Computed values

reaction AlH(CH3)2F* + TaF4* → Al(CH3)2F* + TaHF4* on the Al-terminated Al3Ta(110) surface | harmonic transition-state theory on rev-vdW-DF2 (remark: this method missed its lab check on barriers; no saddle, as the path falls straight to the products) | log10 of the forward rate constant in s⁻¹ (200 °C, per site at unit coverages): 8.0 | log10 of the forward rate constant in s⁻¹ (300 °C, per site at unit coverages): 8.6 | log10 of the forward rate constant in s⁻¹ (400 °C, per site at unit coverages): 9.0 | log10 of the backward rate constant in s⁻¹ (300 °C, per site at unit coverages): 10.1
MoSi2 (moly disilicide) (I4/mmm), off-center O on Si's site | r²SCAN | relaxation volume (225-site supercell): 0.0 Å³ | distance from the defect atom to the nearest Si atom: 1.74 Å | displacement of the O defect atom from the center of its site: 0.86 Å | Bader charge of the O defect atom: -1.42 e
low-density amorphous InGaZnO4 (5.24 g/cm³), Ga atom (bonded to 5 O; 3.40 Å from the defect) at an O vacancy (charge +2; the missing O was bonded to 2 In and 2 Zn; nearest metals In at 2.4 Å, Zn at 2.4 Å, Zn at 2.5 Å, In at 2.7 Å and Ga at 3.4 Å) | LAK on r2SCAN geometries (remark: such values missed their lab check; a learned potential made the glass) | quadrupole coupling C_Q of ⁷¹Ga: 12.2 MHz
HF2⁻-induced Si–O scission of Si(NH2)2(OH)-OSiH3 (SiON cluster model) in water, explicit solvation by 3 further H2O, 1 mol dm⁻³ etchant, by an associative mechanism | r2SCAN-D4/SMD//B3LYP-D4 (remark: this method missed its lab check; the change with temperature is unreliable; probably overstates the barrier, as another protonated group would leave first) | log10 of the Eyring rate per bond in s⁻¹ (80 °C, 1 mol/L of etchant): 2.0
In-Zn-O in the amorphous phase (In:Zn at. ratio 2:1), In atom (neighbours O at 2.07, 2.08, 2.23, 2.25, 2.43 and 2.59 Å; nearest metal In at 3.29 Å; 5.42 Å from the defect) at an O vacancy (charge +1; the missing O was bonded to 3 In; nearest metals In at 1.8 Å, In at 2.3 Å, In at 3.4 Å, In at 3.6 Å and In at 3.7 Å) | HSE06 on r2SCAN geometries (remark: a learned potential made the glass; it may ionize in a larger cell; this form is never the stable one in HSE06) | net s spin on the atom (in its PAW sphere): 0.003 electrons | net p spin on the atom (in its PAW sphere): 0.003 electrons | net d spin on the atom (in its PAW sphere): 0.001 electrons
monoclinic ZrO2 (P21/c), C migration by the vacancy mechanism, path: the lowest for long-range travel along one line, on O's site, paired with a vacancy of O, charge 0 | r²SCAN (remark: a rival form or path lies close; it may have changed its form; not checked against measurements) | migration barrier at -2% biaxial strain in the (001) plane: 2.174 eV
Ru (ruthenium metal) (P63/mmc), interstitial P diffusion | PBEsol on rescaled r2SCAN geometries (remark: not checked against measurements; the small cell strains the interstitial, raising its energy; the small cell strains the saddle, raising its energy) | migration barrier for diffusion in three dimensions (without zero-point energy): 1.10 eV | migration barrier for diffusion in three dimensions (with zero-point energy from r2SCAN): 1.08 eV
pristine MgO(100) after adsorption of 11.4 HF/nm², in-plane supercell area: 1.41 nm2 | r2SCAN+rVV10 (remark: a rebuilt layer, which a real surface needn't reach) | shift of the vacuum level from the unmodified surface (against the potential deep in the slab): 0.06 eV
α-aluminium oxide, Ga-H pair (Ga(Al)–H(i)), net charge -1 e | r²SCAN | Bader charge of O (mean over 3 atoms 1.9 Å from the defect's centre): -1.59 e | Bader charge of Al (one atom 2.5 Å from the defect's centre): 2.52 e | Bader charge of O (mean over 3 atoms 2.6 Å from the defect's centre): -1.68 e | Bader charge of Al (one atom 2.9 Å from the defect's centre): 2.52 e | Bader charge of O (mean over 3 atoms 2.9 Å from the defect's centre): -1.63 e | Bader charge of Al (mean over 3 atoms 3.0 Å from the defect's centre): 2.52 e
SiC (carborundum) (P63mc), B on C's site at the C core of the Frank partial of vacancy type, 4H, 1/4[0001] Burgers vector, ⟨11-20⟩ line, (0001) fault, lowest core configuration found, one defect per 12.3 Å of dislocation line | HSE06 on r2SCAN geometries (remark: not checked against measurements) | most stable charge state (at the core, Fermi level at mid-gap): 0.00 e | most stable charge state (in the bulk, Fermi level at mid-gap): -1 e | transition level above the bulk valence band (+1/0, at the core): 1.26 eV | transition level above the bulk valence band (0/-1, at the core): 1.78 eV | transition level above the bulk valence band (+1/0, in the bulk): 0.01 eV | transition level above the bulk valence band (0/-1, in the bulk): 0.59 eV
non-crystalline In–Ga–Zn oxide with [In]:[Ga]:[Zn] = 5:1:6, O atom (neighbours In at 2.06 Å (which has 4 O), Zn at 2.10 Å (4 O), In at 2.19 Å (6 O), In at 2.32 Å (5 O)), undefected host, quenched structure no. 4, broadening width 1 eV, energies corrected to reproduce the experimental peak in ZnO | r2SCAN with a full core hole (remark: such values missed their lab check; a learned potential made the glass) | onset of the O K-edge absorption (where the cross-section reaches 0.25 Mb): 531.07 eV | centroid of the O K-edge absorption (over 528 to 548 eV): 538.31 eV | peak energy of the O K-edge absorption (1st of 2 peaks): 532.9 eV | peak energy of the O K-edge absorption (2nd of 2 peaks): 538.2 eV
SiH4 on clean TiC(100), coverage 0.82 per nm², reacted: split into SiH3 (on C and Ti) and H (on C), 1 Si-H bond opened | rev-vdW-DF2 (remark: the same calculation in r2SCAN+rVV10 missed its lab check; other products may be lower) | reactive adsorption energy from the gas (negative if exothermic): -1.81 eV
Ga-Zn-O in the amorphous phase (Ga:Zn at. ratio 5:1), Ga atom (neighbours O at 1.84, 1.85, 1.88 and 1.94 Å; nearest metal Ga at 2.69 Å; 4.61 Å from the defect) at an O vacancy (charge +1; the missing O was bonded to 3 Ga; nearest metals Ga at 2.0 Å, Ga at 2.4 Å, Ga at 2.5 Å, Ga at 3.1 Å and Zn at 3.5 Å) | LAK on r2SCAN geometries (remark: a learned potential made the glass; this form is never the stable one in HSE06) | net s spin on the atom (in its PAW sphere): 0.004 electrons | net p spin on the atom (in its PAW sphere): 0.003 electrons | net d spin on the atom (in its PAW sphere): 0.001 electrons
wurtzite AlN with Mg on 16.7% of the cation sites and Si on 16.7% of the cation sites, (0001) film at +3% biaxial strain, one quasi-random Al32Mg8Si8N48 cell | r²SCAN (remark: not checked against measurements) | longitudinal sound speed along c at open circuit: 10.05 km/s
Sn(OH)4(H2O)2 + C6H6O2 = Sn(C6H4O2)(OH)2(H2O)2 + 2 H2O (aqueous), ligand, in any protonation state: catecholate | r2SCAN-D4/SMD//B3LYP-D4 with 12 explicit outer waters (remark: not checked against measurements, and ωB97M-V/SMD's mean absolute error on binding constants is 1.8 log units) | log10 of the equilibrium constant at 25 °C: 5.7
Ta(NMe2)5 adsorbed on Si(100)-(2×1), with one Cl on each dimer atom, coverage 0.85 per nm², intact | rev-vdW-DF2//r2SCAN+rVV10 (remark: not checked against measurements; the gap nearly closes, so it's sensitive to the cell and method) | adsorption energy (negative if bound): -0.64 eV
non-crystalline In–Ga–Zn oxide with [In]:[Ga]:[Zn] = 1:4:1, O atom (bonded to 2 In and 2 Ga; 3.68 Å from the defect) at an O vacancy holding one H (charge -1; as H on metal; the missing O was bonded to 1 In and 2 Ga; nearest metals Ga at 1.4 Å, In at 1.9 Å, Ga at 2.1 Å, In at 3.4 Å and Ga at 3.5 Å) | r²SCAN (remark: not checked against measurements; a learned potential made the glass; metals trap two of the electrons, and in HSE06 such forms are almost never as stable as charge +1; without the cell's charged background, about 0.2 eV higher per unit of positive charge; with the core hole its sign may differ) | initial-state O 1s binding-energy shift (relative to its element's mean in the defect-free film): 0.04 eV | initial-state O 1s binding-energy shift (relative to the same atom without the defect): -0.31 eV
one chlorine atom incorporated in gamma-phase TiAl at the aluminum lattice site 2.7 Å below the (110) surface terminated by aluminum, Miller indices in the 4-atom cell setting, Cl relaxes out of the substitutional position | BEEF-vdW on rescaled rev-vdW-DF2 geometries (remark: the same calculation in rev-vdW-DF2 missed its lab check on pure metals) | substitution energy (Cl taken from gaseous HCl minus ½ H2, Al returned to solid Al): 2.57 eV | segregation energy (from the like site 5.5 Å deep, negative if this site is favored): -0.06 eV
alpha-quartz silicon dioxide (P3221), Ga atom occupying a Si lattice site, overall spin moment 1 μB when the defect charge is 0, 0 μB when it is -1 | HISS | mass-weighted displacement ΔQ between the charge states (0/-1): 2.79 amu^½ Å | largest displacement of an atom between the charge states (0/-1): 0.23 Å
CCCH2O(ads) → CCCHO(ads) + H(ads) on the Cu(111) surface | harmonic transition-state theory on RPBE//rev-vdW-DF2 | log10 of the forward rate constant in s⁻¹ (200 °C): 3.1 | log10 of the forward rate constant in s⁻¹ (300 °C): 4.9 | log10 of the forward rate constant in s⁻¹ (400 °C): 6.2 | log10 of the backward rate constant in s⁻¹ (300 °C, per site at unit coverages): 3.7
an extra Nb atom in amorphous Ta4N5, relaxed from the largest voids, mean over sites | PBEsol on r2SCAN geometries (remark: not checked against measurements; a learned potential made the glass) | solution energy (against bulk Nb): -0.79 eV
GaN (gallium(III) nitride), interstitial Cl, at the energy minimum of the migration path | GGA-PBEsol (remark: a rival form or path lies close; not checked against measurements) | relaxation volume (charge -1, Fermi level at the valence band top): 21.0 Å³ | relaxation volume (charge -1, Fermi level at the conduction band bottom): 15.4 Å³
reaction TiF(a) → Ti(a) + F(a) on Ti5Si3(0001) with a mixed Si/Ti termination | r2SCAN+rVV10//rev-vdW-DF2 (remark: the same calculation in rev-vdW-DF2 missed its lab check; run without spin, with rev-vdW-DF2's change with spin added) | activation barrier from the adsorbed reactant: 0.80 eV
AlCl2F surface species on an Al3Ti(110) slab with aluminum termination | optB88-vdW//rev-vdW-DF2 (remark: the same calculation in rev-vdW-DF2 missed its lab check on binding energies) | harmonic free energy of adsorption at 10 Pa (200 °C): -0.83 eV | harmonic free energy of adsorption at 10 Pa (300 °C): -0.57 eV | harmonic free energy of adsorption at 10 Pa (400 °C): -0.31 eV
Ga2O3 (amorphous), Ga atom (with a share of the trapped electrons; neighbours O at 1.88, 1.94 and 1.95 Å; nearest metal Ga at 2.43 Å; 3.97 Å from the defect) at interstitial H (charge -1; as a hydroxyl; nearest metals Ga at 2.4 Å, Ga at 2.4 Å, Ga at 2.5 Å, Ga at 2.8 Å and Ga at 3.2 Å) | r²SCAN (remark: not checked against measurements; a learned potential made the glass; metals trap two of the electrons, and in HSE06 such forms are almost never as stable as charge +1; includes a lasting rearrangement of the glass; without the cell's charged background, about 0.2 eV higher per unit of positive charge; with the core hole its sign may differ) | initial-state Ga 1s binding-energy shift (relative to its element's mean in the defect-free film): -0.46 eV | initial-state Ga 1s binding-energy shift (relative to the same atom without the defect): -0.13 eV
(001)-oriented SrRuO3/P4mm-PbZr0.5Ti0.5O3/SrRuO3 heterostructure with RuO2-terminated electrodes under short-circuit boundary conditions, 17 cation planes thick, ending in PbO, ordered alloy, cubic perovskite SrRuO3 strained to fit the film, abrupt single-domain model | PBEsol with a finer k-mesh on r2SCAN+rVV10 geometries (remark: the same calculation in r2SCAN+rVV10 missed its lab check; sensitive to spin; includes any change in the interface's bonding) | change in the electron barrier on polarization switching (pointing away from the electrode minus toward it): 1.06 eV
gas-phase dissociative electron attachment e⁻ + InH(NMe2) → In(NMe2) + H⁻ | r2SCAN-D4//ωB97X-D3(BJ) (remark: not checked against measurements) | thermochemical threshold energy at 0 K: 0.51 eV
monoclinic HfO2 (P21/c), interstitial C, net spin 0 μB at charge +2 and 1 μB at charge +1 | DD-r2SCAN (remark: such values missed their lab check) | relaxation energy (charge +2, from the geometry of charge +1): 1.73 eV | Huang Rhys factor (charge +2, from the geometry of charge +1): 39 | effective phonon energy (charge +2, along the +2/+1 configuration coordinate): 41 meV | relaxation energy (charge +1, from the geometry of charge +2): 1.43 eV | Huang Rhys factor (charge +1, from the geometry of charge +2): 32 | effective phonon energy (charge +1, along the +2/+1 configuration coordinate): 40 meV
gas-phase DEA channel SiCl3(NiPr2) + e⁻ → SiCl3⁻ + NiPr2 | B2GP-PLYP-D3(BJ)//ωB97X-D3(BJ) (remark: not checked against measurements) | thermochemical threshold energy at 0 K: 1.28 eV
gas-phase reaction SbH2(NH2) → SbH + NH3 | ωB97M(2)//PBE0-D3(BJ) (remark: not checked against measurements; the products need a change of spin) | activation enthalpy at 298 K (one step): 192.2 kJ/mol
bare Mo(110), reaction [C4H9S]* + GaCl3 → Cl* + [C4H9S]GaCl2* at a full inhibitor layer of butanethiol (bound by BuSH → C4H9S* + ½ H2; 5.9 per nm²), less one molecule per cell,, 1.54 nm² cell | r2SCAN+rVV10 (remark: not checked against measurements; other bonds change too) | reaction energy (from the separated reactants to the adsorbed products): -2.89 eV | reaction energy (from the separated reactants to the separated products): 0.50 eV
gas-phase ion-pair formation e⁻ + n-C6H14 → CH3CH2CHCH2CH2CH3⁺ + H⁻ + e⁻, parent molecule: hexane | CCSD(T)//ωB97X-D3(BJ) (remark: not checked against measurements) | thermochemical threshold energy at 0 K: 10.46 eV